At the HSE06 hybrid DFT level, Al on La's site next to interstitial O in hexagonal La2O3 (P-3m1) (charge +1, spin 1/2, about C1 symmetry, nucleus: La with 8 O at 2.31 to 2.97 Å, 2.97 Å from the atom with the most spin) (remark: the isotropic part lacks core polarization) shows an isotropic ¹³⁹La hyperfine coupling a of -12.1 MHz and an axial ¹³⁹La hyperfine coupling b (A∥ = a + 2b) of -1.84 MHz.